PbAu$_{4}$ (I4/mmm) / RPA@r²SCAN / formation energy from the elements: 0.30 eV atom⁻¹
ordered Sr$_{0.5}$Ca$_{0.5}$Ge$_{2}$O$_{5}$ (P1) / r²SCAN / formation energy from the elements: -2.30 eV atom⁻¹
AuW$_{2}$ (C2/m) / r²SCAN+rVV10 / formation energy from the elements: 0.38 eV atom⁻¹
Mn$_{2}$Pu (P6$_{3}$/mmc) / GGA-PBEsol (remark: doubtful: the run may have ended in a false, metastable or unconverged electronic or spin state) / formation energy from the elements: 0.15 eV atom⁻¹
Zn$_{2}$MnCaBaAs$_{2}$O$_{2}$ (I4mm) / GGA-PBEsol / formation energy from the elements: -1.33 eV atom⁻¹
Li$_{2}$RbAgTe$_{2}$ (P4mm) / GGA-PBEsol / formation energy from the elements: -0.71 eV atom⁻¹
Sc$_{4}$AsSe$_{4}$ (C2/m) / DFT-LDA / formation energy from the elements: -1.80 eV atom⁻¹
Hg$_{2}$Sr$_{3}$P$_{4}$ (C2/m) / GGA-PBEsol / formation energy from the elements: -0.75 eV atom⁻¹